Simulation summary

compound; system; method; closest-contact distance between adsorbate H and surface Si atoms not bonded to each other [Å]; largest Si-H bond length change upon adsorption [Å]
SiH2(NEt2)2 adsorbed on Si(100)-(2×1), with one F on each dimer atom; undissociated, 0.42 molecules/nm²; r2SCAN+rVV10; 2.83; 0.033